With DFT-HSE06, we obtain for Ag$_5$GeO$_4$ (P2$_1$/c, monoclinic) an enthalpy of formation of -0.55 eV atom⁻¹.

With r2SCAN+rVV10, we obtain for YCuIn2 (I4/mmm) an enthalpy of formation of -0.46 eV atom⁻¹.

With r2SCAN+rVV10, we obtain for FeCd3Zn4Sn8Sb16 (I-4) an enthalpy of formation of -0.03 eV atom⁻¹.

Calculations on ScNb(PO4)2(SO4) (Cc) with r2SCANh yield an enthalpy of formation of -2.56 eV atom⁻¹.

With DFT-r2SCAN, we obtain for NaMg$_4$P$_3$ (R-3m, rhombohedral) an enthalpy of formation of -0.77 eV atom⁻¹.

With DFT-r2SCAN, we obtain for Heusler Pd$_2$HfAl an enthalpy of formation of -0.83 eV atom⁻¹.

Calculations on Zn$_8$Ti$_7$RuN$_{16}$ (P1, triclinic) (spin polarization neglected) with r2SCANh yield an enthalpy of formation of -0.90 eV atom⁻¹.

Calculations on Li$_4$Cr$_3$Ti$_3$Nb$_2$O$_{16}$ (Cm, monoclinic) with r2SCAN+U yield an enthalpy of formation of -2.77 eV atom⁻¹.

With r2SCAN+rVV10, we obtain for KAg$_2$PS$_4$ (I-42m, tetragonal) an enthalpy of formation of -0.59 eV atom⁻¹.

Calculations on Ni3Cu7 (R-3m) with DFT-r2SCAN yield an enthalpy of formation of 0.01 eV atom⁻¹.

Calculations on Zn3BeO4 (I-42m) with DFT-r2SCAN yield an enthalpy of formation of -1.93 eV atom⁻¹.

Calculations on Ti2FeCoSb2 (R3m) with DFT-r2SCAN yield an enthalpy of formation of -0.48 eV atom⁻¹.